DFT results

Crystal & Space group & Case & Functional & Theoretical maximum bandgap in the neighbourhood of the Fermi energy [eV] & Theoretical E_gap (HOMO-LUMO) [eV] \\
\hline
Y3In2Al2GaN8 & Cm & neutral N vacancy (next to 2 Al, 1 Ga and 3 Y), 32-atom cell & PBEsol & 0.600 & 0.000 \\